Calculated properties

HSE06 on r2SCAN geometries run on amorphous InGaZnO4, O atom (bonded to 1 In and 2 Ga; 3.20 Å from the defect) at an O vacancy (charge 0; the missing O was bonded to 3 In and 1 Ga; nearest metals Ga at 1.4 Å, In at 1.9 Å, In at 2.2 Å, In at 2.6 Å and Ga at 3.4 Å) (remark: such values missed their lab check; a learned potential made the glass) finished: quadrupole coupling C_Q of ¹⁷O = 3.03 MHz